Computed values

Q: What does HSE give for Ti on Mo's site beside O on S's site in free-standing monolayer 2H-MoS2 (remark: such sites, shapes and spins missed their lab check)?
A: The total spin moment, charge state +1 is 1 μB, the distance from Ti to the nearest O atom, charge state q = +1 is 1.93 Å, the Bader charge of the Ti atom in charge state +1 is 1.83 e, the distance from O to the nearest Ti atom, charge state q = +1 is 1.93 Å, the Bader charge of the O atom in charge state +1 is -1.13 e and the distance from Ti to the nearest O atom, charge state q = 0 is 1.95 Å.

Q: What does HSE give for an O vacancy with added F near the interface of amorphous Al2O3 on amorphous InGaZnO4 (2.0 Å into the amorphous Al2O3 from interface 1) (remark: one site in one model)?
A: The integrated spin density in charge state +1 is 0.00 μB, the shortest bond length of the F atom, to Al, charge state +1 is 1.733 Å and the IAO charge of the F atom, charge state +1 is -0.52 e.

Task: estimate the HSE result for an O vacancy in the near-interface region of SiO$_{2}$ on polar-face 4H-SiC (3.1 Å into a-SiO$_{2}$ from interface 1 (a-SiO$_{2}$ on Si-face (0001) 4H-SiC), 2 Si neighbors) (remark: one site in one model).
Answer: integrated spin density in charge state +2 0.00 μB and smallest Si-Si interatomic distance across the vacant site (charge state +2) 4.74 Å

Q: What does HSE give for an O vacancy with added 2 F near the interface of amorphous HfO2 on amorphous SiO2 (1.2 Å into the amorphous HfO2 from interface 1) (remark: one site in one model)?
A: The integrated spin density in charge state 0 is 0.00 μB.

Task: estimate the HSE result for interstitial O atom in the vicinity of the a-HfO$_{2}$/a-InGaZn$_{4}$O$_{7}$ interface (within amorphous InGaZn$_{4}$O$_{7}$ at 7.1 Å from interface 1, bonding changes from 1 In + 1 O + 1 Zn at charge 0 to 1 Ga + 1 In + 1 Zn at charge -2) (remark: one site in one model).
Answer: integrated spin density in charge state 0 0.00 μB, nearest-neighbour distance of the O atom (O–O), q = 0 1.456 Å and IAO charge of the O atom, charge state 0 -0.58 e

Q: What does RPBE-D3(0) on r²SCAN+rVV10 geometries give for one Ne atom on free-standing monolayer h-BN with a single B vacancy (in its physisorption well)?
A: The total spin moment M$_{s}$ is 1 μB, the size of the largest atomic moment that opposes the main one (in its PAW sphere) is 0.42 μB and the size of the largest atomic moment (in its PAW sphere) is 0.53 μB.

Task: estimate the HSE result for an O vacancy next to 2 substitutional N on 2 neighboring O sites, near the interface of amorphous SiO$_{2}$ on amorphous InGaZnO$_{4}$ (distance from interface 2 into the amorphous InGaZnO$_{4}$: 1.2 Å) (remark: one site in one model).
Answer: integrated spin density in charge state -1 1 μB and largest Hirshfeld atomic magnetic moment, on In, in charge state -1 0.29 μB

Q: What does HSE give for interstitial H near the interface of SiO2 on Si(111) (1.2 Å into the amorphous SiO2 from interface 2, bonded to 1 O at charge +1, bonded to 1 Si at charge -1) (remark: one site in one model)?
A: The integrated spin density in charge state +1 is 0.00 μB, the shortest bond length of the H atom, to O, charge state +1 is 0.973 Å and the IAO charge of the H atom, charge state +1 is 0.44 e.